Calculated properties

- LiNaNb2Se6 in R32: GGA-PBE a-axis lattice constant 6.929 Å, c-axis length 17.06 Å, calculated density 4.842 g cm⁻³, avg. NN distance rNN 2.584 Å, shortest Se–X distance (X in the first shell) 2.542 Å, largest Se–ligand distance in the first coordination shell 2.824 Å